Simulation summary

- CsCoRuCl6 [C2]: r²SCAN+U+rVV10 shifted to the HSE06 gap refractive index n for 589 nm light polarised at 13° to the c axis 1.83, refractive index n at 13° from [100] (λ = 589 nm) 1.91, refractive index along the b axis at 589 nm 1.95
- monoclinic SnBiS2Cl [C2/m, No. 12]: r²SCAN shifted to the HSE06 gap with spin–orbit coupling refractive index n at 27° from [100] (λ = 589 nm) 3.01, refractive index along the b axis at 589 nm 3.13, refractive index n for 589 nm light polarised at 24° to the c axis 3.62
- orthorhombic GaBa3S4Br [Pnma, No. 62]: r²SCAN+rVV10 shifted to the HSE06 gap refractive index for 589 nm light polarised parallel to the a-axis 2.23, refractive index along the b axis at 589 nm 2.26, index of refraction along c at a wavelength of 589 nm 2.21
- orthorhombic AgRb2CsS2 [Pnnm, No. 58]: r²SCAN+rVV10 shifted to the HSE06 gap refractive index for 589 nm light polarised parallel to the a-axis 2.14, refractive index along the b axis at 589 nm 2.01, index of refraction along c at a wavelength of 589 nm 1.95
- Na2UGeTe4 [P2/m]: r²SCAN+rVV10 shifted to the HSE06 gap refractive index along c* at a wavelength of 589 nm 2.96, refractive index for 589 nm light polarised parallel to the a-axis 3.59, refractive index along the b axis at 589 nm 3.90
- triclinic nickel titanate [P1, No. 1]: r²SCAN+U shifted to the HSE06 gap index of refraction at 589 nm along a principal axis tilted 33° from b 2.27, refractive index n at 37° from [100] (λ = 589 nm) 2.37, refractive index n for 589 nm light polarised at 40° to the c axis 2.38
- triclinic C11H15N3O4S [P-1, No. 2]: r²SCAN+rVV10 shifted to the HSE06 gap refractive index n for 589 nm light polarised at 18° to the c axis 1.66, refractive index n at 36° from [100] (λ = 589 nm) 1.83, index of refraction at 589 nm along a principal axis tilted 36° from b 1.88
- Cs2HgPdF6 [I4/mmm]: r²SCAN shifted to the HSE06 gap n_o(589 nm) 1.72, index of refraction along c at a wavelength of 589 nm 1.84
- monoclinic CoNiP2S6 [C2, No. 5]: r²SCAN+rVV10 shifted to the HSE06 gap refractive index along c* at a wavelength of 589 nm 2.36, refractive index along the b axis at 589 nm 2.84, refractive index for 589 nm light polarised parallel to the a-axis 2.86
- monoclinic UBi2K2S6 [C2/m, No. 12]: r²SCAN+rVV10 shifted to the HSE06 gap refractive index along c* at a wavelength of 589 nm 2.27, refractive index along the b axis at 589 nm 2.57, refractive index for 589 nm light polarised parallel to the a-axis 2.60
- monoclinic C7H3Cl2N [C2/m, No. 12]: r²SCAN+rVV10 shifted to the HSE06 gap refractive index n for 589 nm light polarised at 26° to the c axis 1.54, refractive index along the b axis at 589 nm 2.07, refractive index n at 15° from [100] (λ = 589 nm) 2.07
- monoclinic SnBi2S4 [C2/m, No. 12]: r²SCAN+rVV10 shifted to the HSE06 gap refractive index along the b axis at 589 nm 4.64, principal refractive index at 589 nm (axis nearly normal to the ab plane) 3.75, refractive index n at 3° from [100] (λ = 589 nm) 4.83